Calculated properties

With LAK ΔSCF on r2SCAN geometries, we obtain for an O atom (neighbours Ga at 1.82 Å (which has 4 O), Ga at 1.84 Å (4 O), In at 2.25 Å (6 O)) in amorphous In-Ga-Zn-O (In:Ga:Zn = 2:3:1) (defect-free, quenched sample 3) (remark: not checked against measurements; a learned potential made the glass) a core-level O 1s binding-energy shift (relative to its element's mean in the defect-free film) of 0.04 eV.